First-principles data

| Compound | Case | Theory | Remark | min. O-Hf bond distance [Å] | Maximum bond distance r_max(O–Hf) [Å] |
|---|---|---|---|---|---|
| amorphous HfO2 with a surface OH density of 6.7 nm⁻² | surface O atom (bonded to 3 Hf; 3.9 Å below the adsorbate-free surface's top heavy atom) beside intact adsorbed HfCp(NMe2)3, areal coverage of 0.84 per square nanometer | r2SCAN+rVV10 | one small patch, and a learned potential made the glass; at best metastable, as a reacted form is lower; a bond of the surface opens | 1.98 | 2.17 |